Calculated properties

HSE06 predicts that aluminium monotelluride [Fmm2] has a calculated layer band gap of 2.46 eV.